Within SevenNet-l3i5 (machine-learned potential), LuNaRb₂F₆ (No. 87) is found to have a formation energy of -3.42 eV atom⁻¹. Within DFT (r2SCAN), PbSnSr₆NF (No. 216) (remark: without LO-TO splitting) is found to have a maximum zone-center phonon frequency (no LO-TO splitting) of 379 1/cm. Within hybrid DFT (HSE06), ordered Hf₀.₅Zr₁.₅Hg (No. 99) (lattice fixed to that of HfZr₃Pt₂) is found to have a calculated band-gap energy of 0.00 eV. PbGe₃Se₂Te₂ (No. 8) was studied in DFT (PBEsol), where its cell parameter a equals 13.97 Å, its unit-cell edge length b equals 4.138 Å, its c equals 7.236 Å, its crystallographic density Dx equals 6.751 g/cc, its mean nearest-neighbor separation equals 2.764 Å and its β (conventional cell) equals 99.70 deg. Within DFT (PBEsol), SnIn₄O₈ (No. 12) (remark: doubtful) is found to have a ⟨ε∞⟩ of 4.631 and a directionally averaged long-wavelength refractive index of 2.152. Within r2SCAN+rVV10, Rh₂Nb (No. 194) is found to have a formation energy of -0.48 eV atom⁻¹. In₂SnS₂Te₂ (No. 160) was studied in vdW-DF3-opt2, where its formation energy equals -0.41 eV atom⁻¹. Within mBJ, ordered Sc₀.₂₅In₀.₂₅Al₀.₅N (No. 10) (remark: doubtful) is found to have an electron effective mass of 0.73 m₀. PbSrLi₂Sb₂ (No. 164) was studied in SevenNet-l3i5 (machine-learned potential), where its Hill shear modulus equals 11.71 GPa, its E_Hill equals 30.97 GPa, its elastic constant C11 equals 52.69 GPa, its elastic constant C12 equals 23.97 GPa, its elastic constant C13 equals 21.12 GPa and its elastic constant C33 equals 32.63 GPa. Within DFT (r2SCAN), Ag₃W (No. 47) is found to have a lowest ω_opt(Γ) (< 0 if imaginary) of 49.29 1/cm. Within DFT (r2SCAN), ScRh2NiB (P4/mmm) (+3% biaxial strain in the (110) plane) (remark: without LO-TO splitting) is found to have a maximum zone-center phonon frequency (no LO-TO splitting) of 563 1/cm. Within vdW-DF2, ordered Rb₀.₅Na₀.₅MgAs (No. 99) is found to have a volume per atom of 28.5 Å3/atom. Cu2HgSiSTe2Se (Cm) was studied in PET-OMat-S (machine-learned potential), where its aggregate shear-wave velocity VS equals 1.827 km/s and its Debye temperature from elastic constants equals 208.0 K. Within DFT (PBEsol), ZnLiAs (No. 194) is found to have a Debye temperature from elastic constants of 283.1 K. Within SevenNet-0 (machine-learned potential), ZnAg₂Cl₄ (No. 82) is found to have a volume per atom of 27.8 Å3/atom. ZrBaP₂ (No. 166) was studied in DFT (r2SCAN) (remark: without LO-TO splitting), where its maximum zone-center phonon frequency (no LO-TO splitting) equals 314 1/cm. CoYSi₂ (No. 63) (lattice fixed to that of LaCoSi₂) was studied in DFT (r2SCAN), where its magnetic moment equals 0.17 Bohr magnetons per atom. Sn₂CdBeSbAs₃ (No. 8) was studied in DFT (r2SCAN), where its crystallographic density Dx equals 5.524 g/cc, its mean nearest-neighbor separation equals 2.428 Å, its cell parameter a equals 8.508 Å, its unit-cell edge length b equals 8.517 Å, its c equals 7.202 Å and its β (conventional cell) equals 125.6 deg. Lu₄SnC₂Bi (No. 187) was studied in DFT (r2SCAN), where its elastic constant C33 equals 173.8 GPa, its elastic constant C44 equals 52.88 GPa, its Hill-averaged Poisson ratio equals 0.245, its longitudinal acoustic velocity (polycrystalline average) equals 3.977 km/s, its aggregate shear-wave velocity VS equals 2.310 km/s and its Debye temperature from elastic constants equals 278.0 K. Within DFT (PBEsol), Pd₃W₂Nb (No. 123) is found to have an electrical resistivity at 300 K of 15.0 μΩ cm. orthorhombic NiGe (uniaxially strained by -2% along [001]) was studied in PBEsol+DMFT, where its highest long-lived on-site d-electron moment in the paramagnetic (PM) phase equals 0.040 μB, its largest instantaneous d-shell magnetic moment equals 0.984 μB and its quasiparticle mass renormalisation equals 1.155. zinc-blende BeO (ε_biax = +1.5% in the (001) plane) was studied in DFT (r2SCAN) (remark: without LO-TO splitting), where its maximum zone-center phonon frequency (no LO-TO splitting) equals 683 1/cm. Experiment gives unstrained BeO (bromellite, P63mc) a highest zone-centre phonon of 1097 cm⁻¹ (Raman). ordered Sr₂AsCl₀.₅Br₀.₅ (No. 10) (ε_biax = +2% in the (100) plane, all other strains zero) was studied in DFT (PBEsol) (remark: doubtful), where its ⟨ε∞⟩ equals 5.843 and its directionally averaged long-wavelength refractive index equals 2.417. Al₂Ag₃Cu₃ (No. 189) was studied in DFT (PBEsol), where its volume per atom equals 14.3 Å3/atom.